compound  symmetry  functional  result
Ba3AuI2  C2/m  r²SCAN+rVV10  average Ba Bader charge 1.24 e; average Au Bader charge -1.90 e; average I Bader charge -0.91 e
Sr2InSn6  Immm, #71  r2SCAN meta-GGA  number of electrons in occupied 5s states per In atom 1.3; band center ε_5s − EF of occupied In states -5.56 eV; number of electrons in occupied 5p states per In atom 1.8; band center ε_5p − EF of occupied In states -3.49 eV; number of electrons in occupied 5s states per Sn atom 1.6; band center ε_5s − EF of occupied Sn states -7.25 eV
YAuBi2  P4/nmm  r²SCAN+rVV10  average Y Bader charge 1.67 e; average Au Bader charge -0.82 e; average Bi Bader charge -0.43 e
CsAsSe3  P21  HSE06 hybrid DFT  calculated band gap 2.08 eV
Ba2ScHfSe6  Fm-3m  r²SCAN+rVV10  unscreened Drude plasma energy 2.30 eV; lowest plasmon energy ħω_pl 0.90 eV; width Δ(ħω) of the transparency band above the plasmon 0.64 eV; percentage of solar radiation absorbed by an opaque slab 71 %; daylight transmittance of a 10 nm film 56 %; ⟨ε2^inter⟩ (800–2500 nm) 0.91
Co2AgZn9  P4/mmm, #123  r2SCAN meta-GGA  calculated band gap 0.00 eV
Y6Ir5Zn  Immm, #71  r2SCAN meta-GGA  zz component of the Zn electric-field-gradient tensor in its principal axis system -1.52 ×10²¹ V/m²; ηQ(Zn) 0.11; magnitude of the Zn quadrupole coupling constant 4.48 MHz; highest NQR transition frequency for Zn 1.34 MHz
Cr2P5O16  P2/c  r²SCAN+U  shortest P–O bond length 1.49 Å; shortest Cr–O bond length 1.89 Å